Calculated properties

compound	system	theory	remark	ΔIIR gained per cell (equal-height single line) [km/mol]
OH-terminated amorphous SiO2 (4.1 OH nm⁻²)	gain peak (mostly the O-H stretch of hydrogen-bonded OH bonded to Si; the lower in wavenumber of 2 such) in the infrared difference spectrum (after less before, reacting groups only, field normal to the surface, 20 cm-1 line width) of the step O-H* + O-Hf(OH)3* → (O)2Hf(OH)2* + H2O (earlier: HfCl4 binds at O-H and loses Cl as HCl, then H2O replaces the grafted group's Cl with OH, releasing HCl (three times)), computational cell 1.5 nm² in area	r2SCAN+rVV10	not checked against measurements; one small patch, and a learned potential made the glass; the product may have lower forms	290
clean α-Al2O3(0001) surface	gain peak (mostly the rock of CH3 bonded to N; the 4th highest in wavenumber of 4 such) in the infrared difference spectrum (after less before, reacting groups only, field normal to the surface, 20 cm-1 line width) of the step SiMe2(NMe2)2 → SiMe2(NMe2)* + NMe2*, computational cell 1.4 nm² in area	r2SCAN+rVV10	not checked against measurements; other bonds also changed, which the equation doesn't show; the product may have lower forms	2.5
pristine m-HfO2(-111) surface	gain peak (mostly the rock of CH3 bonded to N; the higher in wavenumber of 2 such) in the infrared difference spectrum (after less before, reacting groups only, field normal to the surface, 20 cm-1 line width) of the step SiMe2(NMe2)2 → SiMe2(NMe2)* + NMe2*, computational cell 1.3 nm² in area	r2SCAN+rVV10	not checked against measurements; the product may have lower forms	25
GaN(10-10) with 1 ML NH2 atop surface Ga and 1 ML H atop surface N (one per site)	gain peak (mostly the umbrella of CH3 bonded to Si) in the infrared difference spectrum (after less before, reacting groups only, field normal to the surface, 20 cm-1 line width) of the step N-H* + SiMe3(NMe2) → N-SiMe3* + HNMe2, computational cell 1.0 nm² in area	r2SCAN+rVV10	not checked against measurements; the product may have lower forms	16
clean Ge(100)-p(2×2) with buckled dimers	gain peak (mostly the rock of CH3 bonded to N; the lower in wavenumber of 2 such) in the infrared difference spectrum (after less before, reacting groups only, field normal to the surface, 20 cm-1 line width) of the step Hf(NEtMe)4 → Hf(NEtMe)3* + NEtMe*, computational cell 1.3 nm² in area	r2SCAN+rVV10	not checked against measurements; the product may have lower forms	1.7
OH-terminated amorphous InGaZnO4 (6.9 OH nm⁻²)	gain peak (mostly the O-H stretch of hydrogen-bonded OH bonded to Si) in the infrared difference spectrum (after less before, reacting groups only, field normal to the surface, 20 cm-1 line width) of the step O-Si(SiCl3)Cl2* + H2O → O-Si(SiCl3)Cl(OH)* + HCl (earlier: Si2Cl6 binds at O-H and loses Cl as HCl; SiCl3 = trichlorosilyl), computational cell 1.2 nm² in area	r2SCAN+rVV10	not checked against measurements; one small patch, and a learned potential made the glass; the product may have lower forms	190
clean Co(0001) surface	gain peak (mostly the antisymmetric deformation of CH3 bonded to C) in the infrared difference spectrum (after less before, reacting groups only, field normal to the surface, 20 cm-1 line width) of the step EtSH → SEt* + H* (EtSH dissociates at a bond to H), computational cell 0.8 nm² in area	r2SCAN+rVV10	not checked against measurements; the product may have lower forms	2.7
clean Rh(111) surface	gain peak (mostly the scissor of NH2 bonded to two Rh) in the infrared difference spectrum (after less before, reacting groups only, field normal to the surface, 20 cm-1 line width) of the step N2H4 → NH2* + NH2* (N2H4 dissociates at its N-N bond), computational cell 1.0 nm² in area	r2SCAN+rVV10	not checked against measurements; the product may have lower forms	52